First-principles data

At the DFT-HSE06 level, In5Sb3As2 [C2] shows a calculated smallest direct gap of 0.262 eV. Experiment gives InAs0.4Sb0.6 (alloy, F-43m) an optical gap of 0.1 eV (298 K, approximate composition of gap minimum; may be raised by Moss-Burstein shift, optical absorption).